Calculated properties

We ran rev-vdW-DF2 on the TS for inward diffusion of N into the stepped Ru(10$\bar{1}$5) surface (N coverage 4.9 nm⁻² (5 per cell), least strongly bound atom between its lowest-energy surface and subsurface (depth ≤ 2.15 Å) sites, others stay on the surface) and found that its largest displacement of a host atom (in the cell, from all its N atoms together) is 0.88 Å and its strain energy of the host lattice (in the cell, from all its N atoms together) is 2.38 eV.